## monoclinic TaNbO5 [P2/m, monoclinic], N_O (site 6 of 6), 10% N
DFT (LDA) results
average distance from the dopant site to its 2 nearest neighbors: 1.908 Å
relative change in mean atomic volume: 19.41 %